- NaSi₂N₃ (space group Cmc2₁), applied [100]–[001] shear of +1.12%: PET-OMAD-S (machine-learned potential) total energy per atom referenced to zero strain 0.334 meV/atom, shear stress τ 0.919 GPa
- Sn3SiO8 (space group Cmmm), +3% biaxial strain in the (100) plane, other dimensions held: PBE+D3(BJ) total energy per atom referenced to zero strain 29.62 meV/atom, average in-plane stress (σxx + σyy)/2 (tensile > 0) 12.84 GPa
- InGaAlSb₃ (space group P3m1), (0001) biaxial strain, ε = +0.5%: PET-OMat-S (machine-learned potential) total energy per atom referenced to zero strain 0.451 meV/atom, average in-plane stress (σxx + σyy)/2 (tensile > 0) 0.448 GPa
- Hg₂Zn₂SeSTe₂ (space group P3m1), ε_[0001] = -3%, uniaxial: CHGNet 0.3.0 (machine-learned potential) total energy per atom referenced to zero strain 2.653 meV/atom, longitudinal stress in uniaxial tension (+) or compression (−) -0.942 GPa
- Zr2TaNb2N5 (space group R3m), -1.5% biaxial strain in the (0001) plane: PET-MAD-S 1.6 (machine-learned potential) total energy per atom referenced to zero strain 4.794 meV/atom, average in-plane stress (σxx + σyy)/2 (tensile > 0) -4.325 GPa
- GeSi₇ (space group P4̄3m), (001) biaxial strain, ε = -3.6%: DFT-PBEsol total energy per atom referenced to zero strain 28.20 meV/atom, average in-plane stress (σxx + σyy)/2 (tensile > 0) -6.230 GPa
- Zr₃GeO₈ (space group Immm), ε_[010] = -2%, uniaxial: rigid-ion Morse (force field) total energy per atom referenced to zero strain 7.868 meV/atom, longitudinal stress in uniaxial tension (+) or compression (−) -10.78 GPa
- TaNbSb₂O₁₀ (space group Pm), (001) biaxial strain, ε = -1.2%: DFT-PBEsol total energy per atom referenced to zero strain 3.093 meV/atom, average in-plane stress (σxx + σyy)/2 (tensile > 0) -2.486 GPa
- monoclinic ZrO₂ (space group P2₁/c), (100)-plane biaxial strain: +1.6%, cell clamped out of plane: rigid-ion Morse (force field) total energy per atom referenced to zero strain 10.62 meV/atom, average in-plane stress (σxx + σyy)/2 (tensile > 0) 8.734 GPa
- TiSn₃S₈ (space group R3̄m), (0001)-plane biaxial strain: +2.25%, cell clamped out of plane: SevenNet-l3i5 (machine-learned potential) total energy per atom referenced to zero strain 6.256 meV/atom, average in-plane stress (σxx + σyy)/2 (tensile > 0) 1.778 GPa
- Mn₂Co₂N (space group P4/mmm), (110)-plane biaxial strain: +2%, cell clamped out of plane: PET-OMat-S (machine-learned potential) total energy per atom referenced to zero strain 9.969 meV/atom, average in-plane stress (σxx + σyy)/2 (tensile > 0) 7.070 GPa
- CsBa₂AsBr₂ (space group P6̄m2), (0001)-plane biaxial strain: +1.5%, cell clamped out of plane: DFT-PBEsol total energy per atom referenced to zero strain 2.841 meV/atom, average in-plane stress (σxx + σyy)/2 (tensile > 0) 0.779 GPa